DFT-r2SCAN predicts that Y2Ag2SeS3 in Cm (at 300 K) has a cubic-to-harmonic force ratio in percent at classical thermal displacements of 23, a percent 4-phonon contribution to τ⁻¹ of heat-carrying phonons of 13 and a percentage of κ$_{lat}$ carried by phonon coherences of 12.